{"formula": "PtCu6", "sg": "R-3", "xc": "hybrid DFT (HSE06)", "density of states within about 0.4 eV of the Fermi level [states/eV per atom]": 0.236}
{"formula": "calcium magnesium zinc germanide (Ca2MgZn4Ge3)", "sg": "P-4m2", "case": "In incorporated on the Mg sublattice, 1/4 substitution", "xc": "DFT (PBEsol)", "substitution energy [eV]": 0.18}
{"formula": "BiNO4", "sg": "Aem2", "case": "2D sheet, 2L", "xc": "SG4", "ionization potential [eV]": 8.00}
{"formula": "Zn5MgS5Se", "sg": "Cm", "case": "neutral Zn vacancy (site 1 of 5), periodic cell with 36 atoms", "xc": "r²SCAN+rVV10", "net spin moment of the cell [μB]": 1.921, "largest spin moment on one atom [μB]": 0.302}
{"formula": "Sr3Ir2Ga4", "sg": "C2/m", "xc": "DFT (r2SCAN)", "lowest optical phonon at the zone centre (negative if imaginary) [cm⁻¹]": 46.64}
{"formula": "Sn3PdPt2La2Ca", "sg": "Amm2", "case": "(110) surface plane, film 7.9 angstroms in thickness", "xc": "DFT (PBEsol)", "work function [eV]": 3.11}
{"formula": "Ti4C3Sb", "sg": "P63/mmc", "case": "N incorporated on the C sublattice (site 2 of 2), 5.56% N doping", "xc": "DFT (r2SCAN)", "lattice constant a [Å]": 3.147, "lattice constant c [Å]": 23.22, "mean distance from the doped site to its 6 nearest neighbours [Å]": 2.165, "change in volume per atom [%]": -0.199}
{"formula": "Ag4GaSnSb2", "sg": "Pmm2", "xc": "OFR2", "volume [Å³ per atom]": 20.7}
{"formula": "RuIr3", "sg": "P63/mmc", "xc": "optB88-vdW", "density of states within about 0.2 eV of the Fermi level [states/eV per atom]": 1.106}
{"formula": "CuCd2P2O8", "sg": "P-1", "case": "(001) surface plane, film 6.5 angstroms in thickness", "xc": "DFT (r2SCAN)", "surface energy [J/m²]": 0.43}
{"formula": "Ba-Sr-Ag compound Ba2SrAg", "sg": "Pnma", "xc": "DFT (r2SCAN)", "calculated band gap [eV]": 0.00}
{"formula": "Si3Ge2Sn", "sg": "Cm", "case": "(010) surface plane, 8.0 Å slab, dangling bonds saturated with H", "xc": "hybrid DFT (HSE06)", "distance between the film's outermost nuclei other than H [Å]": 6.250, "shortest distance between two atoms other than H [Å]": 2.342}